With HSE06, we obtain for HfTi2S6 [C2/m] a theoretical lowest direct bandgap of 1.26 eV.

With r²SCAN+rVV10, we obtain for K2MgPb [Cmcm] a density ρ of 3.29 g cm⁻³ and a cohesion energy of 1.92 eV/atom.

Calculations on PaP3 [P63/mmc] with r2SCAN yield a net magnetization of 0.00 μ_B/atom.

Calculations on SnAs2Te3I2 [R-3m] with r²SCAN+rVV10 yield a theoretical electronic band gap of 0.62 eV.

With PBEsol against the same mixture, we obtain for BaCaPt [Pnma] (compare: mixture) a formation energy with respect to competing phases (PBEsol) of 13 meV per atom.

With HSE06, we obtain for Sr3Cd6Sb4P2 [C2/m] a theoretical electronic band gap of 0.94 eV.

Calculations on HoCrO4 [I41/a] with r2SCAN yield an E_f of -2.85 eV/atom.

Calculations on Hf2Ru3Si [P63/mmc] with PBE yield a net magnetization of 0.00 μ_B/atom.

Calculations on Fe2BeSi [Fm-3m] with PBE yield a density ρ of 6.31 g cm⁻³, an energy above the lowest-energy combination of other phases of -17 meV per atom, a cohesion energy of 4.92 eV/atom and a Fermi-level density of states of 0.81 per eV per atom.

Calculations on Zn(IO3)(OH) [Cc] with r²SCAN+rVV10 yield a net magnetization of 0.00 μ_B/atom.

Calculations on MoPoO4(SeO3) [P3m1] with r²SCAN+D4 yield a V/N of 14.8 Å³ per atom.

With BEEF-vdW, we obtain for InGaTeO6 [P312] a net magnetization of 0.00 μ_B/atom.